{"formula": "HfW3Al2C2", "sg": "P3m1, trigonal", "case": "neutral W(Hf) center, 32-atom supercell, elemental reference states", "xc": "PET-MAD-S 1.6 (machine-learned potential)", "formation energy [eV]": 1.55}
{"formula": "zinc-blende GaAs", "sg": "F-43m", "case": "neutral Ga interstitial, 32-atom cell, As-rich", "xc": "DFT-r2SCAN", "remark": "doubtful: it includes the strain energy of another functional's geometry", "formation energy [eV]": 4.04}
{"formula": "In4P3Sb", "sg": "P-43m, cubic", "case": "neutral Sb(P) center, 32-atom supercell, elemental reference states", "xc": "DFT (LDA)", "remark": "doubtful: it includes the strain energy of another functional's geometry", "formation energy [eV]": 0.08}
{"formula": "Pb2Pd3As", "sg": "R-3m, rhombohedral", "case": "neutral Pd(Pb) center, 24-atom supercell, elemental reference states", "xc": "DFT-PBE", "formation energy [eV]": 0.16}
{"formula": "tungsten(IV) sulfide (WS2)", "case": "neutral S(W) center in a sheet, supercell size: 36 atoms, chemical potential limit: S-rich", "xc": "PET-OMat-S (machine-learned potential)", "formation energy [eV]": 3.32}
{"formula": "Ti4PdPt3Ge4", "sg": "P-43m", "case": "neutral Pd-on-Ge antisite, 24-atom cell, from the pure elements", "xc": "DFT-r2SCAN", "formation energy [eV]": 2.54}
{"formula": "Ge2SnSiO8", "sg": "Immm, orthorhombic", "case": "neutral V(O) center (next to 1 Ge, 1 Si and 1 Sn), 36-atom supercell, elemental reference states", "xc": "PBE+D3", "remark": "doubtful: it includes the strain energy of another functional's geometry", "formation energy [eV]": 3.93}
{"formula": "Cs5Cl3Br2", "sg": "Cmmm, orthorhombic", "case": "neutral V(Br) center, 30-atom supercell, elemental reference states", "xc": "DFT-PBEsol", "formation energy [eV]": 4.18}
{"formula": "Ga5AlSb6", "sg": "P3m1", "case": "neutral Sb vacancy (site 4 of 6), 36-atom cell, from the pure elements", "xc": "MACE-MPA-0 (machine-learned potential)", "formation energy [eV]": 2.44}
{"formula": "L21 Ru2FeSn", "case": "neutral V(Sn) center, 32-atom supercell, elemental reference states", "xc": "MACE-MPA-0 (machine-learned potential)", "formation energy [eV]": 2.99}
{"formula": "TiMoN2", "sg": "P3m1, trigonal", "case": "neutral V(N) center (site 2 of 4), 32-atom supercell, elemental reference states", "xc": "PET-OMat-S (machine-learned potential)", "formation energy [eV]": 3.05}
{"formula": "SrMn2P2", "sg": "P-3m1, trigonal", "case": "neutral V(Mn) center, 30-atom supercell, elemental reference states", "xc": "DFT (LDA)", "remark": "doubtful: it includes the strain energy of another functional's geometry", "formation energy [eV]": 1.45}